* BaInNpBr6 [P-31c, #163]: r²SCAN+U magnitude of CQ(In) 22.3 MHz, highest-frequency In NQR line 3.72 MHz, electric field gradient (EFG) Vzz at bromine nuclei -8.03 ×10²¹ V/m², EFG asymmetry parameter η at the Br site 0.92, magnitude of CQ(Br) 59.9 MHz, highest-frequency Br NQR line 33.9 MHz
* Cs3RbK2H6 [C2/m, #12]: r²SCAN+rVV10 magnitude of CQ(K) 1.34 MHz, highest-frequency K NQR line 0.669 MHz
* C9H9N3O6RbS2V [P-1, #2]: r²SCAN+rVV10 magnitude of CQ(V) 8.58 MHz, highest-frequency V NQR line 1.79 MHz
* HfTiZn3 [Cmcm, #63]: r2SCAN magnitude of CQ(Ti) 13.2 MHz, highest-frequency Ti NQR line 2.73 MHz